First-principles data

insertion SiCl(CH$_{3}$)$_{3}$(g) + SiCl$_{2}$(g) → CH$_{3}$SiCl(CH$_{3}$)SiCl$_{2}$CH$_{3}$(g); ωB97X-D3(BJ); Si-C distance (broken bond, in the product) 3.55 Å; Si-C Mayer bond order (broken bond, in the product) 0.00; Si-Si distance (new bond in the product) 2.32 Å; Si-Si Mayer bond order (new bond in the product) 0.89; Si-C distance (new bond in the product) 1.85 Å; Si-C Mayer bond order (new bond in the product) 1.17
product complex of the gas-phase reaction Al(CH3)3 + Si(OH)3(Si(OH)3) → Al(Si(OH)3)(CH3)2 + Si(OH)3(CH3), singlet; second reactant: a molecular model of an oxygen vacancy, which is an Si-Si bond; surface modeled: silica; ωB97X-D3(BJ); Si-C distance (bond that the reaction forms) 1.84 Å; Si-C Mayer bond order (bond that the reaction forms) 1.21
intermediate in the aqueous cleavage of the Si-C bond of Si(OH)3-C(SiH3)3 (a cluster model of SiC or SiCO) by acid hydrolysis with H3O⁺, 3 further explicit waters, etchant at 1 mol/L, associative path; at this point: adduct; B3LYP-D4/C-PCM (remark: a structure keeps a stray imaginary mode); Si-C distance (bond to the leaving group) 1.888 Å
intermediate in the aqueous cleavage of the Si-C bond of Si(OH)3-CH2SiH3 (a cluster model of SiC or SiCO) by HF, 4 further explicit waters, etchant at 1 mol/L, dissociative path; at this point: with the bond broken and nothing in its place; B3LYP-D4/C-PCM; Si-C distance (bond to the leaving group) 3.924 Å
gaseous SiEtF, name: ethylfluorosilicon; ωB97X-D3(BJ); Si-C distance (center to ligand) 1.888 Å; Si-F distance 1.625 Å; C-Si-F angle 99 degrees
gas-phase transition state leading from Al(CH$_{3}$)$_{3}$ + Si(NH$_{2}$)(OSiH$_{3}$)$_{3}$ to Al(CH$_{3}$)$_{2}$(NH$_{2}$) + Si(CH$_{3}$)(OSiH$_{3}$)$_{3}$, singlet path; second reactant: a molecular model of an amino group on oxide; surface modeled: silicon oxynitride; ωB97X-D3(BJ); Si-C distance (forming bond) 2.24 Å; Si-C Mayer bond order (forming bond) 0.56
the second transition state in the aqueous cleavage of the Si-C bond of Si(NH2)3-CH2SiH3 (a cluster model of SiCN) by HF, 3 further explicit waters, etchant at 1 mol/L, associative path; at this point: Si-O forms and H transfer; B3LYP-D4/C-PCM; Si-C distance (bond to the leaving group) 1.884 Å; magnitude of the imaginary frequency 172 cm-1; Si-O distance (forming bond) 2.633 Å; angle between the forming bond and the bond to the leaving group 167 degrees
the first transition state in the aqueous cleavage of the Si-C bond of Si(OH)3-CH2SiH3 (a cluster model of SiC or SiCO) by F⁻, 4 further explicit waters, etchant at 1 mol/L, associative path; at this point: Si-F forms; B3LYP-D4/C-PCM; Si-C distance (bond to the leaving group) 1.862 Å; magnitude of the imaginary frequency 159 cm-1; Si-F distance (forming bond) 2.175 Å; angle between the forming bond and the bond to the leaving group 85 degrees
gaseous Si(iBu)F3, name: trifluoro(isobutyl)silane; ωB97X-D3(BJ); Si-C distance (center to ligand) 1.837 Å; Si-F distance (center to ligand) 1.586 Å; smallest C-Si-F angle 111 degrees; largest C-Si-F angle 113 degrees; F-Si-F angle 107 degrees
transition state of the gas-phase ligand exchange Si(CH3)3(N(CH3)2) + BH3 → SiH(CH3)2(N(CH3)2) + BH2CH3, reaction path with 2S+1 = 1; ωB97X-D3(BJ); Si-C distance (breaking bond) 1.99 Å; Si-C Mayer bond order (breaking bond) 0.74; B-H distance (breaking bond) 1.21 Å; B-H Mayer bond order (breaking bond) 0.77; Si-H distance (forming bond) 2.09 Å; Si-H Mayer bond order (forming bond) 0.16
first transition state in the aqueous cleavage of the Si-C bond of Si(OH)3-CH2NH2 (a cluster model of a low-k film, as made or after a plasma) by HF2⁻, 3 further explicit waters, etchant at 1 mol/L, associative path; at this point: Si-F forms; B3LYP-D4/C-PCM; Si-C distance (bond to the leaving group) 1.891 Å; magnitude of the imaginary frequency 178 cm-1; Si-F distance (forming bond) 2.256 Å; angle between the forming bond and the bond to the leaving group 83 degrees
transition state for gas-phase ligand exchange between Ti(CH$_{3}$)Cl$_{3}$ and SiH$_{2}$Cl$_{2}$ to give TiCl$_{4}$ and SiH$_{2}$ClCH$_{3}$, reaction path with 2S+1 = 1; ωB97X-D3(BJ); Si-C distance (forming bond) 2.07 Å; Si-C Mayer bond order (forming bond) 0.69
gaseous Si(vinyl)⁺, singlet, cation of: vinylsilicon; ωB97X-D3(BJ); Si-C distance (center to ligand) 1.785 Å
intermediate in the aqueous oxidation of the Si-C bond of Si(OH)3-CH2SiH3 (a cluster model of SiC or SiCO) by H2O2 with F⁻, 3 further explicit waters, etchant at 1 mol/L, its parts already together, multistep oxidation; at this point: adduct; B3LYP-D4/C-PCM; Si-C distance (bond to the leaving group) 1.879 Å
exchange reaction SiH$_{2}$Cl$_{2}$(g) + Al(C$_{2}$H$_{5}$)$_{3}$(g) → SiHCl$_{2}$CH$_{2}$CH$_{3}$(g) + AlH(C$_{2}$H$_{5}$)$_{2}$(g); ωB97X-D3(BJ); Si-C distance (new bond in the first product) 1.85 Å; Si-C Mayer bond order (new bond in the first product) 1.10; Hirshfeld charge on the Si in the first product 0.36 e; Al-H distance (new bond in the second product) 1.60 Å; Al-H Mayer bond order (new bond in the second product) 0.95; Hirshfeld charge on the Al in the second product 0.54 e
CoH(CO)$_{3}$···CH$_{2}$CHCH$_{2}$SiH$_{2}$SiH$_{3}$ product complex formed by gas-phase ligand exchange between Co(CH$_{2}$CHCH$_{2}$)(CO)$_{3}$ and Si$_{2}$H$_{6}$, S = 0; ωB97X-D3(BJ); Si-C distance (bond that the reaction forms) 1.89 Å; Si-C Mayer bond order (bond that the reaction forms) 1.04
the transition state of the gas-phase silylation Rh(CH2CHCH2)(CO)2 + Si2H6 → Rh(SiH3)(CO)2 + SiH3CH2CHCH2, singlet path, step 2 of 2; ωB97X-D3(BJ); Si-C distance (bond that the reaction forms) 2.25 Å; Si-C Mayer bond order (bond that the reaction forms) 0.55
first transition state in the aqueous cleavage of the Si-C bond of Si(OSiH3)(OH)2-CH3 (a cluster model of a low-k organosilicate) by HF, 3 further explicit waters, etchant at 1 mol/L, associative path; at this point: Si-F forms and 4 H transfers; B3LYP-D4/C-PCM; Si-C distance (bond to the leaving group) 1.845 Å; magnitude of the imaginary frequency 167 cm-1; Si-F distance (forming bond) 2.407 Å; angle between the forming bond and the bond to the leaving group 89 degrees
the transition state of the gas-phase ligand exchange Rh(CH2CHCH2)3 + Si2H6 → RhH(CH2CHCH2)2 + CH2CHCH2SiH2SiH3, singlet path; ωB97X-D3(BJ); Si-C distance (forming bond) 2.07 Å; Si-C Mayer bond order (forming bond) 0.73
exchange reaction SiHCl$_{3}$(g) + Al(C$_{2}$H$_{5}$)$_{3}$(g) → SiHCl$_{2}$CH$_{2}$CH$_{3}$(g) + Al(C$_{2}$H$_{5}$)$_{2}$Cl(g); ωB97X-D3(BJ); Si-C distance (new bond in the first product) 1.85 Å; Si-C Mayer bond order (new bond in the first product) 1.10; Hirshfeld charge on the Si in the first product 0.36 e; Al-Cl distance (new bond in the second product) 2.11 Å; Al-Cl Mayer bond order (new bond in the second product) 1.14; Hirshfeld charge on the Al in the second product 0.56 e
second transition state in the aqueous cleavage of the Si-C bond of Si(CH2SiH3)F2-CH2SiH3 (a cluster model of SiC or SiCO) by HF, 3 further explicit waters, etchant at 1 mol/L, associative path; at this point: Si-C breaks and 2 H transfers; B3LYP-D4/C-PCM; Si-C distance (bond to the leaving group) 2.022 Å; magnitude of the imaginary frequency 1241 cm-1
transition state of the gas-phase reaction RuCp2 + SiF(OSiH3)3 → RuCpF + Si(OSiH3)3(cyclo[CHCHCHCHCH]), singlet path, step 2 of 2; second reactant: a molecular model of a fluoride; surface modeled: silica; ωB97X-D3(BJ); Si-C distance (bond that the reaction forms) 1.93 Å; Si-C Mayer bond order (bond that the reaction forms) 0.92
intermediate in the aqueous cleavage of the Si-C bond of Si(CH3)3-CH3 (a cluster model of a low-k organosilicate) by acid hydrolysis with H3O⁺, 3 further explicit waters, etchant at 1 mol/L, dissociative path; at this point: with the bond broken and nothing in its place; B3LYP-D4/C-PCM; Si-C distance (bond to the leaving group) 2.573 Å
reactant complex of the gas-phase ligand exchange Si(CH3)3(N(CH3)2) + SiH2Cl2 → SiCl(CH3)2(N(CH3)2) + SiH2ClCH3, S = 0; ωB97X-D3(BJ); Si-C distance (bond that the reaction breaks) 1.86 Å; Si-C Mayer bond order (bond that the reaction breaks) 1.19; Si-Cl distance (bond that the reaction breaks) 2.07 Å; Si-Cl Mayer bond order (bond that the reaction breaks) 1.07; Si-Cl distance (bond that the reaction forms) 3.50 Å; Si-Cl Mayer bond order (bond that the reaction forms) 0.03
the intermediate in the aqueous oxidation of the Si-C bond of Si(OH)3-CH3 (a cluster model of a low-k organosilicate) by H2O2, 3 further explicit waters, etchant at 1 mol/L, multistep oxidation; at this point: adduct; B3LYP-D4/C-PCM; Si-C distance (bond to the leaving group) 1.879 Å
gaseous SiPh(OMe)3; PBE0-D3(BJ); Si-C distance (centre to ligand) 1.852 Å; Si-O distance (centre to ligand) 1.630 Å; intrinsic atomic orbital charge on the central Si 1.68 e; Bader charge on the central Si 3.18 e
second transition state in the aqueous oxidation of the Si-C bond of Si(OH)3-CH3 (a cluster model of a low-k organosilicate) by H2O2, 3 further explicit waters, etchant at 1 mol/L, multistep oxidation; at this point: C-O forms, Si-C breaks and O-O breaks; B3LYP-D4/C-PCM; Si-C distance (bond to the leaving group) 1.990 Å; magnitude of the imaginary frequency 551 cm-1
second transition state in the aqueous cleavage of the Si-C bond of Si(OH)3-CH2Cl (a cluster model of a low-k film, as made or after a plasma) by OH⁻, 3 further explicit waters, etchant at 1 mol/L, associative path; at this point: Si-C breaks and H transfer; B3LYP-D4/C-PCM; Si-C distance (bond to the leaving group) 2.816 Å; magnitude of the imaginary frequency 246 cm-1
second transition state in the aqueous cleavage of the Si-C bond of Si(OH)F2-CH3 (a cluster model of a low-k organosilicate) by HF, 3 further explicit waters, etchant at 1 mol/L, associative path; at this point: Si-C breaks and 2 H transfers; B3LYP-D4/C-PCM; Si-C distance (bond to the leaving group) 2.042 Å; magnitude of the imaginary frequency 1207 cm-1
gaseous SiMe3F; PBE0-D3(BJ); Si-C distance (centre to ligand) 1.860 Å; Si-F distance (centre to ligand) 1.615 Å; intrinsic atomic orbital charge on the central Si 1.48 e; Bader charge on the central Si 2.98 e
gaseous SiMe2(NCO)⁺, singlet, cation of: (isocyanato)dimethylsilicon; ωB97X-D3(BJ); Si-C distance (center to ligand) 1.818 Å; Si-N distance 1.633 Å; C-Si-C angle 124 degrees; smallest C-Si-N angle 117 degrees; largest C-Si-N angle 119 degrees
first transition state in the aqueous cleavage of the Si-C bond of SiF3-CH3 (a cluster model of a low-k organosilicate) by water, 4 further explicit waters, in pure water, associative path; at this point: Si-O forms; B3LYP-D4/C-PCM; Si-C distance (bond to the leaving group) 1.840 Å; magnitude of the imaginary frequency 102 cm-1; Si-O distance (forming bond) 2.195 Å; angle between the forming bond and the bond to the leaving group 87 degrees